First-principles data

According to r2SCAN, lutetium copper oxide (LuCuO₂) in P6₃/mmc has a lattice thermal conductivity along the most conductive direction at room temperature (BTE, r2SCAN) of 23.91 W/mK.

At the AMSET without the carriers' screening of phonons (r2SCAN's bands fitted to HSE06's, with spin-orbit coupling) level, cadmium arsenide (CdAs) in Pbca (temperature: 300, bands: hse06, carriers: holes, doping: 19) shows a hole mobility at room temperature (AMSET) of 119 cm2/V·s, an AMSET-calculated p-type mobility at room temperature along the axis with the second-highest mobility of 104 cm2/V·s, a Fröhlich scattering fraction for holes in the impurity-free crystal at room temperature of 99 %, a polar optical phonon scattering rate of holes in the pure crystal at room temperature of 41.1 per ps, an AMSET-calculated mobility at room temperature for a hole concentration of 10¹⁹ cm⁻³ of 97 cm2/V·s and a hole conductivity σ_p from AMSET (10¹⁹ holes/cm³, 300 K) of 155 S/cm.